Calculated properties

At the r2SCAN level, Nb on Si's site at the threading edge (a-type) dislocation in SiC (space group P63mc) (4H polytype, Burgers vector 1/3⟨11-20⟩, line along [0001], glide plane (1-100), lowest core structure found, one defect per 10.1 Å of line) (remark: not checked against measurements) shows an ε(+1/0) − E_VBM,bulk at the core of 0.83 eV, a +1/0 charge-state transition energy in the bulk crystal, away from the dislocation, referenced to the bulk valence band edge of 1.78 eV and a 0/-1 charge-state transition energy in the bulk crystal, away from the dislocation, referenced to the bulk valence band edge of 2.41 eV.